DFT-PBEsol run on barium cobalt phosphide (Ba2Co3P3) (Immm) finished: E_form = -0.62 eV per atom
WC run on zirconium sulfide (Zr5S8) (R-3m) (remark: doubtful: it includes the strain energy of another functional's geometry) finished: E_form = -1.79 eV per atom
DFT (LDA) run on SbN2F5 (Immm) (remark: doubtful: it includes the strain energy of another functional's geometry) finished: E_form = -1.81 eV per atom
TM run on intermetallic Ru2CoNiAl4 (P4mm) finished: E_form = -0.64 eV per atom
r²SCAN+rVV10 run on V2MoS4Se2 (P3m1) finished: E_form = -0.98 eV per atom
MS-PBEl run on intermetallic Mo2IrCo5 (Amm2) finished: E_form = -0.09 eV per atom
MACE-MPA-0+D3(BJ) (machine-learned potential) run on In3Ga3S2Te4 (Cm) finished: E_form = -0.35 eV per atom
DFT-r2SCAN run on caesium hexachloroniobate(V) (CsNbCl6) (F-43m) finished: E_form = -1.78 eV per atom